crystal & symmetry & theory & result \\
\hline
trigonal NbCa$_2$ON$_2$ & P$\bar{3}$m1 & r²SCAN+rVV10 & bandwidth of hyperbolic dispersion 0.89 eV; CIELAB chroma C*$_{ab}$ 13; CIE 1976 lightness (L*) 62; a* -11; yellowness (b*) -6; minimum plasma energy over polarizations 0.98 eV \\
CaC2-type barium peroxide & - & DD-r²SCANH with spin-orbit coupling & calculated E$_g$ 5.2 eV \\
NaScAs2O7 & C2 & G0W0 with spin-orbit coupling & calculated E$_g$ 7.0 eV \\
tetragonal PbCs$_2$I$_2$Br$_2$ & I4/mmm & r²SCAN+rVV10, averaged at 300 K & direction-averaged hole mass 0.38 m_e \\
orthorhombic SnLa$_2$S$_5$ & Pbam & r2SCAN & heat of formation -1.8 eV per atom \\
tetragonal lead fluoroiodide & P4/nmm & an optimally tuned hybrid (PBE-based) & tuned short-range exact-exchange admixture 36.2 %; spread of the WF selected for tuning 3.39 Å² \\
ZnAl2SiP4 & Pc & r²SCAN+rVV10 & volume per atom 20 Å³/atom \\
hexagonal BeNiCe & P$\bar{6}$2m & PBE & crystallographic density D$_x$ 7.14 g/cc; E$_{compound}$ − E$_{competing}$ phases 90 meV per atom; cohesion energy 4.51 eV per atom; density of states at the Fermi level 1.24 per eV per atom \\